[r²SCAN+rVV10] Fe on Pt's site in free-standing monolayer 1T-PtS2 (remark: not checked against measurements): formation energy when neutral (from bcc Fe and fcc Pt) = 0.53 eV
[HSE06 hybrid DFT] germanium (Ge), W_Ge, at the measured lattice, charge -1, spin 1/2, about D2d symmetry, nucleus: Ge with 4 Ge at 2.45 Å, 6.18 Å from the atom with the most spin, mean of 8 alike: spin-up minus spin-down electron count in the atom's Voronoi cell = -0.001 electrons
[LAK on r²SCAN geometries] Mn-substituted In₂O₃ (Ia-3, 3.12% of In atoms replaced, dopant density 9.5×10²⁰ cm⁻³), periodic array of neutral dopants, site beside 6 O, at the undoped r2SCAN lattice, site symmetry 2, no spin-orbit coupling (remark: not checked against measurements; another form is close in energy, and other methods may prefer it): calculated average energy of the lowest in-gap majority-spin Mn d state, referenced to the valence band maximum = 0.12 eV, calculated bottom of the lowest majority-spin Mn d level in the gap (above the valence band edge) = 0.08 eV, calculated top of the lowest majority-spin Mn d-derived in-gap level above the valence band maximum = 0.17 eV, filling of the lowest majority-spin Mn d level in the forbidden gap = 100 %, share on Mn of the lowest majority-spin Mn d level in the gap = 29 %
[harmonic transition-state theory on r²SCAN+rVV10//rev-vdW-DF2] reaction C2H6* → 2 CH3* on Sc/Si-terminated ScSi(010) (axes c < a < b) (remark: the same calculation in rev-vdW-DF2 missed its lab check on barriers): log10(k1/s⁻¹), forward step, T = 200 °C = -10.8, log10(k1/s⁻¹), forward step, T = 300 °C = -6.7, log10(k1/s⁻¹), forward step, T = 400 °C = -3.9, log10 of the backward rate constant in site⁻¹ s⁻¹ at 300 °C and unit coverages = -9.5, log10 of the reactive uptake coefficient per gas-surface collision at T = 300 °C = -18.0
[RPBE on r²SCAN geometries] RuTi (Pm-3m), Re migration by the vacancy mechanism, on Ru's site, paired with a vacancy of Ru, rich limits set by the pure elements or spontaneous vacancies, ignoring other compounds (remark: the same calculation in r2SCAN missed its lab check; diffusion in real samples may be far faster): Q with thermal equilibrium vacancies (Ru-rich limit) = 6.80 eV, Q with thermal equilibrium vacancies (Ti-rich limit) = 5.32 eV
[r²SCAN on HSE06 geometries] wurtzite AlN (P63mc), C on N's site next to Sc on Al's site, charge 0, spin 1/2, about C3v symmetry, nucleus: N with 4 Al at 1.90 to 1.93 Å, 5.13 Å from the atom with the most spin (remark: in a test radical the isotropic part was over 25% off the all-electron value): a_iso(¹⁴N) = 0.46 MHz, ¹⁴N dipolar HFCC A_dip (A∥ = A_iso + 2A_dip) = 0.26 MHz
[r2SCAN meta-GGA] amorphous In-Zn oxide (In:Zn = 1:5), Zn atom (bonded to 4 O; 2.91 Å from the defect) at interstitial H (charge +1; as a hydroxyl; nearest metals Zn at 2.2 Å, Zn at 2.4 Å, Zn at 2.4 Å, Zn at 2.7 Å and In at 2.7 Å) (remark: such values missed their lab check; a learned potential made the glass; includes a lasting rearrangement of the glass): ⁶⁷Zn NMR quadrupolar coupling parameter C_Q = 18.2 MHz, quadrupolar asymmetry parameter ηQ = 0.50
[r²SCAN molecular dynamics] hydroxylated monoclinic HfO2(001), with 7.6 bridging OH per nm², after adding 7.6 HF per nm², one impact of a neutral 25 eV Ar atom, incident along the normal, aimed at a point 0.1 Å from the highest Hf atom, on a line that passes 0.70 Å from F at the top and 1.99 Å from H at the top, slab at 0 K, depths below the host's highest atom, negative above it (remark: the total energy wasn't well conserved; one trajectory, not a mean): lattice kinetic energy of the slab at time 78.7 fs = 10.30 eV, lattice kinetic energy of the slab at time 96.8 fs = 10.62 eV, lattice kinetic energy of the slab at time 113.6 fs = 9.51 eV, lattice kinetic energy of the slab at time 145.9 fs = 9.44 eV, lattice kinetic energy of the slab at time 162.1 fs = 9.30 eV, lattice kinetic energy of the slab at time 202.7 fs = 7.04 eV
[DD-RSH-CAM] 2H-molybdenum ditelluride, Bi_Mo: distance between Bi and its nearest neighbor Te in the +1 charge state = 2.92 Å, off-center displacement of Bi (charge state +1) = 0.14 Å, distance between Bi and its nearest neighbor Te in the 0 charge state = 2.95 Å, off-center displacement of Bi (charge state 0) = 0.08 Å, distance between Bi and its nearest neighbor Te in the -1 charge state = 2.93 Å, off-center displacement of Bi (charge state -1) = 0.30 Å
[optB86b-vdW] AbbA BccB-to-AbbA CaaC sliding path of the Se-In-In-S-S-In-In-Se (bottom to top) In₂SSe bilayer of GaSe-type layers, sites lettered from the bottom, anions in capitals (remark: not checked against measurements; sensitive to the choice of valence shells): energy per unit area required to separate the layers = 19.08 meV/Å², interlayer slip barrier = 23.14 meV per unit cell, sliding energy barrier per unit area = 1.717 meV/Å², max. interlayer shear stress = 381 MPa
[HSE06 hybrid DFT] θ-Al2O3 (C2/m), Mg on Al's site next to N on O's site, charge +1, spin 1/2, on the O site with 3 Al at a mean 1.83 Å and the Al site with 6 O at a mean 1.93 Å, about C1 symmetry, nucleus: O with 3 Al at 1.76 to 1.88 Å, 2.56 Å from the atom with the most spin: ¹⁷O HFC principal value Aii (lowest in magnitude) = -3.26 MHz, intermediate-magnitude principal value of the ¹⁷O hyperfine tensor = -3.33 MHz, largest-magnitude principal value of the ¹⁷O hyperfine tensor = -17.4 MHz, core contribution to the ¹⁷O Fermi contact term = 3.44 MHz
[r2SCAN meta-GGA] monoclinic β polymorph of Ga₂O₃ (C2/m) with Ga-site Bi doping (site fraction 4.17%, dopant density 1.6×10²¹/cm³), periodic array of neutral dopants, site beside 6 O, at the undoped r2SCAN lattice, site symmetry m, no spin-orbit coupling (remark: not checked against measurements): v_doped/v_undoped (conduction band velocity, supercell folding corrected, at the filling level for one electron per dopant) = 0.96, Bloch character of the unfolded conduction band at the filling level for one electron per dopant atom = 86 %, Bi character of the conduction band at the Fermi level corresponding to one electron per dopant = 2.2 %, contribution of the replaced host atom to the conduction band before doping, at the Fermi level for one electron per dopant = 2.0 %
[RPBE] Ti substituted at Cu sites of the θ-CuAl₂(001)/TiN(001) coincidence interface, Al-terminated on the θ-CuAl₂ side, one solute atom per 0.72 nm², matched at 1:4 surface cells, rotated by 0°, TiN strained by 0.3% and 0.3% (remark: the same calculation in r2SCAN missed its lab check; an idealized interface, with no sites tried inside the TiN; may depend strongly on the coverage): Rice-Wang change in cleavage work per impurity atom (negative when embrittling), impurity left on the TiN side of the cleaved interface = 2.64 eV
[transition-state theory with Eckart tunneling on r²SCAN-D4//ωB97X-D3(BJ)] metathesis reaction GeH₂Cl₂ + BH₃ → GeH₃Cl + BH₂Cl in the gas phase (remark: not checked against measurements): log₁₀[k∞(100 °C)/(cm³ molec⁻¹ s⁻¹)] = -16.2, log₁₀[k∞(200 °C)/(cm³ molec⁻¹ s⁻¹)] = -15.6, log₁₀[k∞(300 °C)/(cm³ molec⁻¹ s⁻¹)] = -15.1, log₁₀[k∞(400 °C)/(cm³ molec⁻¹ s⁻¹)] = -14.8
[r2SCAN meta-GGA] amorphous mixed oxide of indium, gallium and zinc in the atomic proportions 4:1:1, In atom (bonded to 6 O at 2.14 to 2.48 Å), defect-free, quenched sample 7 (remark: such values missed their lab check, which had only other elements; a learned potential made the glass): quadrupole coupling constant C_Q of ¹¹⁵In = 181 MHz, quadrupolar asymmetry parameter ηQ = 0.72
[optB88-vdW//rev-vdW-DF2] HCO/Ni₂Al₃(101̄1) (Al-terminated) (remark: the same calculation in rev-vdW-DF2 missed its lab check): ΔE_form with CH₄, H₂O and H₂ gases as the energy reference = -0.28 eV
[DFT (PBEsol)] alpha-Ti (P63/mmc), Pt on Ti's site next to a vacancy of Ti, in the lowest form on its migration path (remark: a rival form or path lies close; this method missed its lab check): relaxation volume = -11.4 Å³
[PBEsol (partly with r²SCAN force constants) + T-matrix] 4H-silicon carbide, Re_Si, 4H polytype, hexagonal (h) Si site, charge +1, 2 unpaired electrons (remark: not checked against measurements; the defect's scattering is probably a little low; a charged defect's resonance can depend on the cell's size; leaves out scattering by the defect's spin or reorientation; from a small supercell, whose images affect the defect strongly): f_res,min from the phonon scattering phase shifts, sharp or broad resonance = 3.6 THz
[r2SCAN meta-GGA] amorphous In-Zn mixed oxide with a molar In-to-Zn ratio of 2:1, O atom (bonded to 2 In and 1 Zn; to 3 In and 1 Zn without the defect; 2.99 Å from the defect) at interstitial H (charge +1; as a hydroxyl; nearest metals Zn at 2.4 Å, In at 2.6 Å, Zn at 2.8 Å, In at 2.9 Å and In at 2.9 Å) (remark: not checked against measurements; a learned potential made the glass; without the cell's charged background, about 0.2 eV higher per unit of positive charge; with the core hole its sign may differ): ΔEB(O 1s, initial state) with respect to the pristine-film O average = -0.03 eV, initial-state ΔBE(O 1s) vs. the same atom without the defect = 0.06 eV
[HSE06 hybrid DFT] β-gallium oxide (C2/m, no. 12), Mo_Ga, on the Ga site with 6 O neighbours at a mean 2.00 Å, net spin 2 μB at charge +1 and 3 μB at charge 0 (remark: the host also self-traps holes; from an extrapolated curve; such barriers missed their lab check, and real ones can be far lower): classical activation energy for hole capture at charge 0, from the CC diagram = 1.27 eV
[DD-r²SCAN] HfZrO4 (Pc), Ta on Hf's site, net spin 1 μB at charge 0 and 2 μB at charge -1 (remark: from an extrapolated curve; such barriers missed their lab check, and real ones can be far lower): Eb,n (classical, CC diagram, q = 0 before capture) = 0.01 eV
[r²SCAN molecular dynamics] (111)-oriented copper with 9.1 × 10¹⁴ nitrogen atoms/cm² added to its bare surface, recoil ejection of N from the surface, kick along the outward normal to the N atom, which has 3 N-Cu bonds to the surface and is outermost, 0.66 nm² cell at 0 K, one trajectory after a recoil of 5.748 eV: surface-normal KE of N (t = 6.23 fs) = 4.53 eV, surface-normal KE of N (t = 13.92 fs) = 2.51 eV, surface-normal KE of N (t = 24.81 fs) = 1.10 eV, surface-normal KE of N (t = 37.88 fs) = 0.52 eV, surface-normal KE of N (t = 60.34 fs) = 0.27 eV, surface-normal KE of N (t = 88.41 fs) = 0.21 eV
[r²SCAN+rVV10] initially bare Ag(111), after adsorbing 13.9 Br per nm², 0.86 nm² cell (remark: a rebuilt layer, which a real surface needn't reach): Bader charge before modification (mean), lifted surface Ag bonded to 4 added Br = -0.02 e, average Bader charge after modification on lifted surface Ag bonded to 4 added Br = 0.47 e, average length of the intact Ag–Ag back bonds before surface modification, for a lifted surface Ag that binds 4 added Br = 2.881 Å, mean Ag–Ag back-bond length after modification (intact bonds, lifted surface Ag bound to 4 added Br) = 3.040 Å
[ωB97X-D3(BJ)] transition state of the gas-phase ligand exchange NbH3Cp2 + AlCl3 → NbH3CpCl + AlCpCl2, singlet path, step 1 of 2: magnitude of the imaginary vibrational frequency = 88 cm⁻¹, sum of Hirshfeld atomic charges Σq over the fragment from reactant 1 = 0.28 e
[DFT (PBEsol)] F impurity in a Σ3 [11̄0](112) symmetric tilt boundary of FCC Al, 1.28 solute atoms per nm² (remark: the same calculation in r2SCAN missed its lab check): impurity segregation energy at its preferred segregation site, relative to its preferred site in bulk aluminum (negative if bound) = -0.45 eV
[PBEsol on HSE06 geometries] InGaZnO4 (P2/m), Rh on Ga's site, Ga and Zn ordered in rows, charge -1, spin 1/2, about Cs symmetry, nucleus: In with 6 O at 2.15 to 2.23 Å, 3.63 Å from the atom with the most spin, mean of 2 alike: ¹¹⁵In nuclear quadrupole coupling constant = 164 MHz, spin-up minus spin-down electron count in the atom's Voronoi cell = -0.001 electrons
[binary-encounter-Bethe (BEB) theory on G0W0 levels//ωB97X-D3(BJ)] gaseous In(CF3), name: (trifluoromethyl)indium (remark: this method missed its lab check): maximum total ionisation cross section by electron impact = 9.61 Å²
[RPBE] ZrAl3 (I4/mmm), D023 structure, in tension along [100], other stresses relaxed (remark: the same calculation in r2SCAN missed its lab check; in r2SCAN an instability sets in before the peak): theoretical tensile strength, taken at the first true-stress peak = 18.8 GPa
[r2SCAN meta-GGA] Si-substituted In₂O₃ (Ia-3, 1.56% of In atoms replaced, dopant density 4.8×10²⁰ cm⁻³), periodic array of neutral dopants, site beside 6 O, at the undoped r2SCAN lattice, a competing form, moved to the site beside 6 O, site symmetry 2 (remark: not checked against measurements): energy relative to the preferred form with site symmetry -3 = 0.10 eV, average Si nearest-neighbor distance = 2.024 Å, minimum nearest-neighbor bond length d_min of Si = 1.692 Å, longest bond distance from Si to its first coordination shell = 2.684 Å, distance of Si from the ideal lattice position = 0.31 Å
[r2SCAN meta-GGA] an extra Ni atom in amorphous MgAl2O4, charge +1, mean over cells (remark: a learned potential made the glass): atoms-in-molecules charge of Ni at the migration TS = 0.58 e, total magnetization at the diffusion saddle point = 1 μB, nearest-neighbor distance of Ni at the transition state of migration = 1.92 Å, distortion energy of the amorphous matrix at the saddle point for migration = 2.18 eV
[r²SCAN+rVV10] vacuum-separated ZrO₂ (100) slab containing 8 cation planes and constructed from the tetragonal structure (space group P42/nmc), indexed on a 3.6 × 3.6 × 5.2 Å cell, 2×1 cell, bare (remark: not checked against measurements; it may have no barrier to the lower form; only metastable): effective coordination number CN_eff for cation plane 7, starting from the termination with the higher vacuum level = 6.3, effective coordination number CN_eff for cation plane 8, starting from the termination with the higher vacuum level = 5.5
[PBEsol ΔSCF on r²SCAN+rVV10 geometries] bare Co(0001), C atom (bonded to H and 2 C, and to 3 Co of the surface) of intact adsorbed CoCp2, coverage 1.19 per nm² (remark: its lab check passed, but had no case like this; partly dissociated, with a bond stretched by over 18%; at best metastable, as a reacted form is lower): BE(C 1s) relative to the Fermi edge with single-line experimental calibration = 284.67 eV